First-principles data

a-In–Ga–Zn–O with cation ratio In:Ga:Zn = 1:1:2, O atom (neighbours Zn at 2.02 Å (which has 4 O), In at 2.15 Å (5 O), In at 2.15 Å (6 O), In at 2.17 Å (5 O)), non-defective cell, melt-quench realization 2 by LAK ΔSCF on r2SCAN geometries (remark: not checked against measurements; a learned potential made the glass) → O 1s core-level binding energy shift relative to the O average in the defect-free film 0.18 eV
amorphous In-Zn mixed oxide with a molar In-to-Zn ratio of 1:1, O atom (neighbours Zn at 1.97 Å (which has 4 O), In at 2.17 Å (6 O), In at 2.17 Å (6 O), In at 2.22 Å (5 O)), non-defective cell, melt-quench realization 3 by LAK ΔSCF on r2SCAN geometries (remark: not checked against measurements; a learned potential made the glass) → O 1s core-level binding energy shift relative to the O average in the defect-free film -0.05 eV
a-In–Ga–Zn–O with cation ratio In:Ga:Zn = 4:2:3, O atom (neighbours In at 2.09 Å (which has 5 O), In at 2.12 Å (5 O), In at 2.20 Å (6 O); H at 2.30 Å; 2.3 Å from the defect) at interstitial H (charge -1; as H on metal; nearest metals Zn at 1.6 Å, In at 1.9 Å, In at 2.4 Å, In at 3.1 Å and In at 3.2 Å) by LAK ΔSCF on r2SCAN geometries (remark: not checked against measurements; a learned potential made the glass; usually not the lowest form at this charge; includes a lasting rearrangement of the glass; without the cell's charged background, about 0.2 eV higher per unit of positive charge) → O 1s core-level binding energy shift relative to the O average in the defect-free film -0.85 eV
amorphous Al₂O₃ on the (001) surface of bixbyite In₂O₃, O atom (bonded to 3 Al at 1.78 to 1.92 Å; 2.0 Å into the amorphous Al2O3 from the interface) in a stack by r2SCAN ΔSCF on HSE06 geometries (remark: atoms' shifts narrowly missed their lab check; one small model of the interface; includes this model's interface dipole) → core-level O 1s binding-energy shift (relative to the mean line inside the bixbyite In2O3) 0.93 eV
amorphous In-Ga-Zn oxide (In:Ga:Zn = 2:1:1), O atom (of a hydroxyl; neighbours Ga at 1.98 Å (which has 4 O), Zn at 2.26 Å (5 O), In at 2.28 Å (6 O); H at 1.016 Å; 1.02 Å from the defect) at interstitial H (charge +1; as a hydroxyl; nearest metals Ga at 2.3 Å, Zn at 2.5 Å, In at 2.7 Å, Ga at 2.7 Å and Zn at 2.8 Å) by HSE06 ΔSCF on r2SCAN geometries (remark: a learned potential made the glass; without the cell's charged background, about 0.2 eV higher per unit of positive charge) → O 1s core-level binding energy shift relative to the O average in the defect-free film 1.44 eV
(101) surface of α-cristobalite SiO₂ with a single-silanol density of 4.9 nm⁻², O atom (in C2H7O3Si; bonded to H and Si; accepting an H bond from O, donating an H bond to O) of the adsorbed product of the step O-Si(nPr)(OMe)2* + H2O → O-Si(OH)(OMe)2* + C3H8 (earlier: Si(nPr)(OMe)3 binds at O-H and loses OMe as MeOH), areal coverage of 0.61 per square nanometer by PBEsol ΔSCF on r2SCAN+rVV10 geometries (remark: not checked against measurements; the product may have lower forms) → O 1s core-level shift with respect to O bound to 2 H atoms in gaseous H₂O -1.40 eV
zinc-blende GaAs, defect pair of interstitial hydrogen and an oxygen substitutional on arsenic (Hᵢ–O_As), charge 0, atom: O with 3 Ga at 1.99 Å, part of the defect by HSE06 ΔSCF on r2SCAN geometries (remark: such values missed their lab check; one k-point can split like atoms by about 0.3 eV) → O 1s core-level binding energy shift relative to substitutional O on the As site in charge state +1 -0.48 eV
SiO₂/Si₃N₄ interface model 2, O atom (bonded to 2 Si at 1.62 to 1.64 Å with an angle of 146°; 5.1 Å into the amorphous SiO2 from the interface) in a stack by HSE06 ΔSCF (remark: atoms' shifts narrowly missed their lab check; one small model of the interface) → O 1s binding energy shift relative to the average inside the amorphous SiO₂ 0.16 eV
pristine monoclinic HfO₂(1̄11), O atom (bonded to C, and to Hf of the surface) of intact adsorbed HCOOH, areal coverage of 0.76 per square nanometer by PBEsol ΔSCF on r2SCAN+rVV10 geometries (remark: not checked against measurements; at best metastable, as a reacted form is lower) → ΔBE(O 1s) vs. O bonded to C in HCOOH(g) -2.50 eV
low-density amorphous InGaZnO₄ (5.53 g/cm³), O atom (of a hydroxyl; neighbours In at 2.13 Å (which has 6 O), In at 2.13 Å (5 O); H at 0.972 Å; 0.97 Å from the defect) at interstitial H (charge +1; as a hydroxyl; nearest metals In at 2.6 Å, In at 2.7 Å, Zn at 2.8 Å, Zn at 3.0 Å and In at 3.1 Å) by HSE06 ΔSCF on r2SCAN geometries (remark: a learned potential made the glass; without the cell's charged background, about 0.2 eV higher per unit of positive charge) → O 1s core-level binding energy shift relative to the O average in the defect-free film 1.99 eV
rutile SnO2 [P42/mnm], Zn on Sn's site, charge -2, atom: O with 2 Sn at 1.99 to 2.01 Å and 1 Zn at 2.11 Å, 2.1 Å from the defect by PBEsol ΔSCF on r2SCAN geometries (remark: such values missed their lab check) → O 1s XPS chemical shift relative to the defect-free host -1.41 eV
a-In–Ga–Zn–O with cation ratio In:Ga:Zn = 5:1:3, O atom (of those within 4 Å) whose 1s level changes most at an O vacancy (charge +2) by HSE06 ΔSCF on r2SCAN geometries (remark: not checked against measurements; a learned potential made the glass; without the cell's charged background, about 0.2 eV higher per unit of positive charge; some sites aren't minima in HSE06; some sites include a lasting rearrangement of the glass) → mean O 1s core-level binding-energy shift over 16 sites (relative to the O mean in the defect-free film) 0.25 eV, O 1s BE shift vs. the defect-free film's O mean (lowest of 16 sites) -0.47 eV, ΔBE(O 1s) relative to the O mean in the defect-free film (max of 16 sites) 1.11 eV, mean O 1s binding-energy shift of the 3 sites coordinated by 2 In and 2 Zn, referenced to the mean for O in the defect-free film 0.13 eV, mean O 1s binding-energy shift of the 4 sites coordinated by 3 In and 1 Zn, referenced to the mean for O in the defect-free film 0.47 eV
alpha-Al₂O₃, bromine substitutional on oxygen (BrO), charge +1, atom: O with 4 Al at 1.75 to 2.07 Å, 3.9 Å from the defect by HSE06 ΔSCF on r2SCAN geometries (remark: such values missed their lab check) → O 1s XPS chemical shift relative to the defect-free host 0.78 eV
amorphous Al₂O₃ film on amorphous In₃GaZn₂O₈, O atom (bonded to 3 Al at 1.74 to 2.02 Å; 4.8 Å from the defect's centre; 0.2 Å into the amorphous Al2O3 from the interface) at an O vacancy with added NH (charge 0; 1.1 Å into the amorphous In3GaZn2O8 from the interface) in a stack by HSE06 ΔSCF (remark: atoms' shifts narrowly missed their lab check; one small model of the interface; includes this model's interface dipole) → O 1s binding energy shift relative to the average inside the defect-free amorphous In₃GaZn₂O₈ 0.62 eV
monoclinic HfO2(001) on amorphous SiO2, O atom (bonded to 1 H at 0.97 Å and 2 Si at 1.74 to 1.75 Å; bonded to the added H; 6.3 Å into the amorphous SiO2 from the interface) at interstitial H (charge +1; 6.7 Å into the amorphous SiO2 from the interface) in a stack by PBEsol ΔSCF on HSE06 geometries (remark: atoms' shifts narrowly missed their lab check; one small model of the interface; includes this model's interface dipole) → O 1s core-level shift relative to the mean binding energy inside the defect-free monoclinic HfO₂ 5.63 eV, initial-state contribution to the O 1s core-level shift relative to the average line inside defect-free monoclinic HfO₂ 3.65 eV, screening part of the O 1s XPS chemical shift, measured from the mean line position within the monoclinic HfO₂ with the defect absent 1.98 eV
amorphous HfO₂ film on amorphous In₃GaZn₂O₈, O atom (bonded to 1 Sn at 2.06 Å, 1 Zn at 2.22 Å and 2 In at 2.25 to 2.40 Å; bonded to the added Sn; 4.5 Å into the amorphous In3GaZn2O8 from the interface) at Sn on In's site with added H (charge +2; 4.4 Å into the amorphous In3GaZn2O8 from the interface) in a stack by PBEsol ΔSCF on HSE06 geometries (remark: atoms' shifts narrowly missed their lab check; one small model of the interface) → O 1s binding energy shift relative to the average inside the defect-free amorphous In₃GaZn₂O₈ 0.48 eV, ΔE_init(O 1s) relative to the mean binding energy inside defect-free a-In₃GaZn₂O₈ 0.77 eV, O 1s CLS, screening part (ref. mean line inside defect-free a-In₃GaZn₂O₈) -0.29 eV
amorphous HfO2 on monolayer MoS2, O atom (bonded to 5 Hf at 2.10 to 2.71 Å; 4.4 Å from the defect's centre; 4.7 Å into the amorphous HfO2 from the interface) at an O vacancy (charge +2; 2.1 Å into the amorphous HfO2 from the interface) in a stack by PBEsol ΔSCF on HSE06+D3(BJ) geometries (remark: atoms' shifts narrowly missed their lab check; one small model of the interface) → O 1s binding energy shift relative to the average inside the defect-free amorphous HfO₂ 0.12 eV, ΔE_init(O 1s) relative to the mean binding energy inside defect-free a-HfO₂ 0.32 eV, O 1s CLS, screening part (ref. mean line inside defect-free a-HfO₂) -0.20 eV
amorphous Ga2O3, O atom (neighbours Ga at 1.82 Å (which has 4 O), Ga at 1.87 Å (5 O), Ga at 1.94 Å (5 O); 3.14 Å from the defect) at an O vacancy (charge +2; the missing O was bonded to 3 Ga; nearest metals Ga at 1.8 Å, Ga at 2.2 Å, Ga at 2.4 Å, Ga at 2.4 Å and Ga at 3.2 Å) by r2SCAN ΔSCF (remark: not checked against measurements; a learned potential made the glass; includes a lasting rearrangement of the glass; without the cell's charged background, about 0.2 eV higher per unit of positive charge) → O 1s core-level binding energy shift relative to the O average in the defect-free film 0.32 eV
W(110)/monoclinic HfO₂(010)/W(110) with an excess of 5.6 O atoms nm⁻², O atom (bonded to 3 Hf at 2.04 to 2.12 Å; 2.8 Å from the defect's centre; 4.5 Å into the monoclinic HfO2(010) from the electrode's outer plane) at Cl on O's site (2.1 Å into the monoclinic HfO2(010) from the electrode's outer plane) in a stack by PBEsol ΔSCF on r2SCAN geometries (remark: atoms' shifts narrowly missed their lab check; one small model of the interface; includes a wider rearrangement of the stack; atoms move off their sites) → O 1s BE shift vs. the same atom without the defect -0.70 eV, initial-state component of the O 1s CLS vs. the same atom in the defect-free cell -0.63 eV, final-state (screening) contribution to the O 1s binding energy shift relative to the same atom in the defect-free structure -0.07 eV
amorphous Al₂O₃ capacitor with Mo(110) electrodes and 6.2 excess O atoms per nm², O atom (bonded to 1 Al at 1.81 Å and 2 Mo at 1.97 to 2.06 Å; 2.5 Å from the defect's centre; 1.3 Å outside the electrode's outer plane) at a Mo vacancy (0.3 Å outside the electrode's outer plane) in a stack by r2SCAN ΔSCF (remark: atoms' shifts narrowly missed their lab check; one small model of the interface; the stack has a lower, rebuilt form) → O 1s BE shift vs. the same atom without the defect -0.72 eV
hydroxylated m-ZrO₂(1̄11) slab with 4.5 bridge-bonded OH per nm² of surface, O atom (bonded to H and C; donating an H bond to O) of intact adsorbed acetic acid, areal coverage of 0.75 per square nanometer by HSE06 ΔSCF on r2SCAN+rVV10 geometries (remark: not checked against measurements; at best metastable, as a reacted form is lower; a bond of the surface opens) → ΔBE(O 1s) vs. O bonded to H and C in AcOH(g) -2.54 eV
lanthanum-doped HfO₂/SiO₂ on (001) silicon, O atom (bonded to 3 Hf at 2.09 to 2.16 Å; 5.3 Å into the amorphous HfO2 from the SiO2/HfO2 interface nearest the channel's lower face) in a stack by HSE06 ΔSCF (remark: atoms' shifts narrowly missed their lab check; one small model of the interface; includes this model's interface dipole) → O 1s BE shift (vs. mean line inside the a-SiO₂ on top of the channel) -2.10 eV
SiO₂/4H-SiC structure with polar interfaces, O atom (bonded to 2 Si at 1.62 to 1.63 Å with an angle of 145°; 3.5 Å from the defect's centre; 3.8 Å into the amorphous SiO2 from the interface at the Si face (0001) of 4H-SiC) at a Si dangling bond (backed by three O) (charge -1; 4.7 Å into the amorphous SiO2 from the interface at the Si face (0001) of 4H-SiC) in a stack by PBEsol ΔSCF on HSE06 geometries (remark: atoms' shifts narrowly missed their lab check; one small model of the interface) → O 1s binding energy shift relative to the average inside the defect-free amorphous SiO₂ -1.08 eV, ΔE_init(O 1s) relative to the mean binding energy inside defect-free a-SiO₂ -0.93 eV, O 1s CLS, screening part (ref. mean line inside defect-free a-SiO₂) -0.15 eV
amorphous Al2O3 on amorphous SiO2, O atom (bonded to 1 Si at 1.60 Å and 1 Al at 1.73 Å with an angle of 109°; 4.7 Å from the defect's centre; 0.5 Å into the amorphous Al2O3 from the interface) at an O vacancy (charge 0; 1.7 Å into the amorphous SiO2 from the interface) in a stack by PBEsol ΔSCF on HSE06 geometries (remark: atoms' shifts narrowly missed their lab check; one small model of the interface) → O 1s BE shift vs. the same atom without the defect 0.03 eV, initial-state component of the O 1s CLS vs. the same atom in the defect-free cell 0.03 eV, final-state (screening) contribution to the O 1s binding energy shift relative to the same atom in the defect-free structure 0.00 eV
SiO₂/Si(111) stack, O atom (bonded to 2 Si at 1.59 to 1.78 Å with an angle of 120°; 2.3 Å from the defect's centre; 5.8 Å into the amorphous SiO2 from the interface) at interstitial H (charge -1; 6.0 Å into the amorphous SiO2 from the interface) in a stack by HSE06 ΔSCF (remark: atoms' shifts narrowly missed their lab check; one small model of the interface) → O 1s binding energy shift relative to the average inside the defect-free amorphous SiO₂ -2.55 eV
a-In–Ga–Zn–O with cation ratio In:Ga:Zn = 1:3:6, O atom (neighbours Ga at 1.88 Å (which has 5 O), Zn at 2.00 Å (4 O), In at 2.11 Å (5 O); 2.81 Å from the defect) at interstitial H (charge -1; as H on metal; nearest metals Zn at 1.7 Å, In at 1.9 Å, Zn at 2.8 Å, Zn at 2.9 Å and Zn at 3.2 Å) by LAK ΔSCF on r2SCAN geometries (remark: not checked against measurements; a learned potential made the glass; usually not the lowest form at this charge; without the cell's charged background, about 0.2 eV higher per unit of positive charge) → O 1s core-level binding energy shift relative to the O average in the defect-free film -0.70 eV
amorphous ZrO2 on amorphous Al2O3, O atom (bonded to 3 Al at 1.85 to 1.99 Å; 3.4 Å from the defect's centre; 1.6 Å into the amorphous Al2O3 from the interface) at interstitial H (charge +1; 2.2 Å into the amorphous Al2O3 from the interface) in a stack by r2SCAN ΔSCF on HSE06 geometries (remark: atoms' shifts narrowly missed their lab check; one small model of the interface; includes a wider rearrangement of the stack) → O 1s BE shift vs. the same atom without the defect 0.07 eV
a-In–Ga–Zn–O with cation ratio In:Ga:Zn = 1:3:2, O atom (neighbours Ga at 1.83 Å (which has 4 O), Ga at 1.84 Å (4 O), Zn at 2.08 Å (5 O); 2.86 Å from the defect) at an O vacancy holding one H (charge -1; as H on metal; the missing O was bonded to 1 In and 2 Ga; nearest metals Ga at 1.8 Å, Ga at 2.0 Å, Ga at 2.8 Å, In at 3.0 Å and Zn at 3.3 Å) by LAK ΔSCF on r2SCAN geometries (remark: not checked against measurements; a learned potential made the glass; metals trap two of the electrons, and in HSE06 such forms are almost never as stable as charge +1; includes a lasting rearrangement of the glass; without the cell's charged background, about 0.2 eV higher per unit of positive charge) → O 1s core-level binding energy shift relative to the O average in the defect-free film -0.51 eV
amorphous ZrO₂ film on amorphous SiO₂, O atom (bonded to 2 Si at 1.63 to 1.64 Å with an angle of 129°; 6.1 Å into the amorphous SiO2 from the interface) in a stack by HSE06 ΔSCF (remark: atoms' shifts narrowly missed their lab check; one small model of the interface; includes this model's interface dipole) → O 1s binding energy shift relative to the average inside the amorphous ZrO₂ 1.84 eV
wurtzite GaN, defect pair of interstitial fluorine and an oxygen substitutional on nitrogen (Fᵢ–O_N), charge 0, atom: O with 3 Ga at 1.86 to 1.96 Å and 1 F at 2.22 Å, part of the defect by HSE06 ΔSCF on r2SCAN geometries (remark: such values missed their lab check) → O 1s core-level binding energy shift relative to substitutional O on the N site in charge state +1 -1.52 eV
a-In–Ga–Zn–O with cation ratio In:Ga:Zn = 1:1:4, O atom (neighbours Ga at 1.90 Å (which has 4 O), Zn at 1.94 Å (4 O), Zn at 1.98 Å (3 O), Zn at 2.06 Å (4 O); 3.45 Å from the defect) at an O vacancy (charge 0; the missing O was bonded to 4 Zn; nearest metals Zn at 1.5 Å, Zn at 1.8 Å, Zn at 1.9 Å, Zn at 2.8 Å and Zn at 3.3 Å) by r2SCAN ΔSCF (remark: not checked against measurements; a learned potential made the glass) → O 1s core-level binding energy shift relative to the O average in the defect-free film 0.27 eV
adsorbate-free Rh(111), O atom (bonded to C and Si) of intact adsorbed Si(OEt)4, areal coverage of 1.01 per square nanometer by r2SCAN ΔSCF on r2SCAN+rVV10 geometries (remark: not checked against measurements; the hole is probably overscreened in this small cell; a charge-transfer final state, so the main line may lie higher) → core-level O 1s binding-energy shift (relative to O bonded to C and Si in gaseous Si(OEt)4, after adding the adsorbate-free surface's work function) 1.09 eV, final-state (screening) part of the O 1s shift (relative to O bonded to C and Si in gaseous Si(OEt)4, after adding the adsorbate-free surface's work function) -1.37 eV